- As replacing the dangling-bond Si (backed by two Si and one O) near Al2O3 on Si(001), 0.6 Å into the Si from interface 2, the lower (001) face of Si against Al2O3: HISS (remark: one site in one model; not checked against measurements) passivation reaction energy (negative if exothermic) exchanging atoms with grey As and Si (Fermi level at mid-gap of Si) -0.95 eV
- As replacing the dangling-bond Si (backed by two Si and one O) near HfO2 on Si(001), 0.6 Å into the Si from interface 2, the lower (001) face of Si against HfO2: HSE06 (remark: one site in one model; not checked against measurements) passivation reaction energy (negative if exothermic) exchanging atoms with grey As and Si (Fermi level at mid-gap of Si) -0.11 eV
- Si dangling bond (backed by three O) with As in place of the Si near the interface of SiO2 on Si0.75Ge0.25(110) strained to Si, 4.3 Å into the amorphous SiO2 from interface 2: HISS (remark: one site in one model; not checked against measurements) passivation reaction energy (negative if exothermic) exchanging atoms with grey As and Si (Fermi level at mid-gap of Si0.75Ge0.25) 2.11 eV